sodium copper indium selenide (NaCuIn2Se4) in #40 / HSE06 (remark: doubtful: it includes the strain energy of another functional's geometry) / energy difference ΔE with respect to the I-42m ordered configuration: 47.10 meV per atom
copper molybdenum selenide (Cu2MoSe4) in #40 / LDA (remark: doubtful: it includes the strain energy of another functional's geometry) / energy difference ΔE with respect to the I-42m ordered configuration: 136.7 meV per atom
Ga2MgGeN4 in #25 / RPA@r2SCAN / energy difference ΔE with respect to the I-42m ordered configuration: 59.68 meV per atom
AgZn2GaS4 in Ama2 / N12-SX (remark: doubtful: it includes the strain energy of another functional's geometry) / energy difference ΔE with respect to the I-42m ordered configuration: 43.07 meV per atom
Al4AsSb3 in #7 / PBE0 (remark: doubtful: it includes the strain energy of another functional's geometry) / energy difference ΔE with respect to the I-42m ordered configuration: 4.182 meV per atom
Cu2ZnGeTe4 in C2 / BLYP (remark: doubtful: it includes the strain energy of another functional's geometry) / energy difference ΔE with respect to the I-42m ordered configuration: -2.491 meV per atom
Zn4S2SeTe in Aem2 / HSE06 / energy difference ΔE with respect to the I-42m ordered configuration: -7.499 meV per atom
MgAg2GeSe4 in Ama2 / BEEF-vdW (remark: doubtful: it includes the strain energy of another functional's geometry) / energy difference ΔE with respect to the I-42m ordered configuration: 85.67 meV per atom
magnesium beryllium zinc selenide (MgBeZn2Se4) in #5 / r²SCAN / energy difference ΔE with respect to the I-42m ordered configuration: 7.911 meV per atom
Li2BaGeS4 in #113 / LDA (remark: doubtful: it includes the strain energy of another functional's geometry) / energy difference ΔE with respect to the I-42m ordered configuration: 364.1 meV per atom
In3AlSb4 in Amm2 / HSE06 / energy difference ΔE with respect to the I-42m ordered configuration: 7.881 meV per atom
copper gallium aluminum selenide (Cu2GaAlSe4) in #5 / LDA (remark: doubtful: it includes the strain energy of another functional's geometry) / energy difference ΔE with respect to the I-42m ordered configuration: -9.792 meV per atom
Cu2SrSiS4 in #82 / PBEsol / energy difference ΔE with respect to the I-42m ordered configuration: 121.2 meV per atom
mercury zinc telluride (Hg3ZnTe4) in #38 / HSEsol (remark: doubtful: it includes the strain energy of another functional's geometry) / energy difference ΔE with respect to the I-42m ordered configuration: 7.173 meV per atom
lithium mercury bromide (Li2HgBr4) in #39 / HISS (remark: doubtful: it includes the strain energy of another functional's geometry) / energy difference ΔE with respect to the I-42m ordered configuration: 19.05 meV per atom
Cu2CdGeS4 in C2 / PET-MAD-S 1.6 (machine-learned potential) / energy difference ΔE with respect to the I-42m ordered configuration: 17.93 meV per atom